DFT results

Task: estimate the ωB97X-D3(BJ) result for the homogeneous gas reaction in which W(CO)$_5$ oxidatively adds GeH$_4$ to afford WH(GeH$_3$)(CO)$_5$ (remark: a species has a lower, rearranged form).
Answer: W Hirshfeld charge (product) -0.01 e

Task: estimate the ωB97X-D3(BJ) result for the insertion WF$_6$(g) + SiHCl(g) → W(SiHClF)F$_5$(g).
Answer: W Hirshfeld charge (product) 0.82 e and Si Hirshfeld charge (product) 0.34 e